* cubic Ag1 Te8 V4 [F-43m, #216], (0 0 1)-oriented surface, 5.4 Å film: PBEsol density of states within about 0.2 eV of the Fermi level 0.724 states/eV per atom, spin polarisation near the Fermi level -25.84 %, largest spin moment on one atom 0.743 μB
* monoclinic Ir3 Rh1 [C2/m, #12], neutral Ir-site vacancy (site 2 of 3), 32-atom cell: r2SCAN+SOC density of states within about 0.4 eV of the Fermi level 1.004 states/eV per atom
* trigonal Hf2 Nb1 S10 Zr2 [P3m1, #156], neutral S-site vacancy (site 1 of 10), 45-atom cell: HSE06+D3(BJ) density of states within about 0.4 eV of the Fermi level 0.284 states/eV per atom
* trigonal Ni2 Pd1 [P-3m1, #164]: r2SCAN+rVV10 net moment 0.63 μB per atom
* Ca2GaAl2 [C2/m], Sn substituting for Ga, 1 in 6: HSE06 density of states within about 0.4 eV of the Fermi level 0.320 states/eV per atom
* TaAsO5 [P4/n], (100) surface, 13.3 Å film: OFR2 electron affinity 4.80 eV
* orthorhombic ordered In0.75Al0.25N [Pmn2_1, #31], neutral N-site vacancy (site 3 of 4), 32-atom cell: r²SCAN mean outward shift of the defect site's first shell of neighbours -0.089 Å, largest shift of a host atom 0.099 Å
* tetragonal Al4 Cr1 Fe5 [P4/mmm, #123], (1 1 0)-oriented surface, 8.0 Å film: PBEsol (remark: doubtful) net moment 0.47 μB per atom
* rhombohedral Ga1 Nb2 Zn3 [R-3m, #166], Sc at the Nb position, 1 in 8: HSEsol density of states within about 0.4 eV of the Fermi level 0.361 states/eV per atom
* cubic Co3 Si1 [Fm-3m, #225]: LDA density of states within about 0.4 eV of the Fermi level 1.462 states/eV per atom, spin polarisation near the Fermi level -64.87 %, largest spin moment on one atom 1.280 μB
* Mn1 Ni1 S4, P at the S position (next to 1 Mn and 2 Ni) in a sheet, 1 in 24: MACE-MPA-0+D3(BJ) (machine-learned potential) substitution energy 0.64 eV
* TaRh3 [P63/mmc], (0001) surface, 11.0 Å film: WC (remark: doubtful: it includes the strain energy of another functional's geometry) surface energy 2.66 J/m²
* hexagonal Ga2 Pd1 Pt1 Ti2 [P-6m2, #187], Al at the Ga position (next to 3 Pd, 2 Pt and 6 Ti), 1 in 12: PBEsol substitution energy -0.11 eV
* Nb4Ru [C2/m], (100) surface, 12.9 Å film: r2SCAN+SOC work function 3.46 eV
* cubic Mg1 Rh1 Ru1 Si1 [F-43m, #216]: r²SCAN density of states within about 0.4 eV of the Fermi level 0.329 states/eV per atom
* In1 La3 Ru1, (10-10)-cut slab, about 13 Å thick (on the ordered crystal's own axes), with Sc for the outermost La: HSE06 work function 3.26 eV